At the r²SCAN with HSE06 band edges level, substitutional Mg on the Ga site in triclinic Lu5GaS9 (space group P-1) shows a transition level above valence band (+3/0) of 0.32 eV, a transition level below conduction band (+3/0) of 2.43 eV, a transition level above valence band (0/-1) of 0.64 eV and a transition level below conduction band (0/-1) of 2.12 eV. At the r²SCAN with HSE06 band edges level, substitutional Ni on the In site in delafossite AgInO2 shows a transition level above valence band (+1/0) of 0.74 eV, a transition level below conduction band (+1/0) of 0.88 eV, a transition level above valence band (0/-1) of 1.21 eV and a transition level below conduction band (0/-1) of 0.41 eV. According to HSE06, substitutional Sn on the In site in monoclinic Cu2In2Te3S (space group C2) has a transition level above valence band (+1/0) of 0.73 eV, a transition level below conduction band (+1/0) of 0.26 eV, a transition level above valence band (0/-1) of 0.83 eV and a transition level below conduction band (0/-1) of 0.16 eV. According to r²SCAN with HSE06 band edges, Sn on In's site in BaIn2O4 (space group P21/m) (site 2e at 0.84 0.25 0.89) has a transition level above valence band (+1/0) of 3.67 eV and a transition level below conduction band (+1/0) of 0.03 eV.